Simulation summary

Within one-shot HSE06 on r2SCAN+rVV10 orbitals and geometries, a free-standing (111) slab of polar orthorhombic (Pca21) Hf0.5Zr0.5O2 with 5 cation layers (polar axis c, Hf and Zr in alternate planes, with 5 H2O taken up on each face per 45 Å² cell) (remark: not checked against measurements; includes the effect of the field from its faces' net charge) is found to have a slab energy in excess of the bulk crystal and free H2O at 0 K, divided by the total area of both surfaces of -0.270 J/m2 and an energy above the monoclinic bulk (space group P21/c), with H2O referenced to the free molecule at 0 K of -10.3 meV per cation.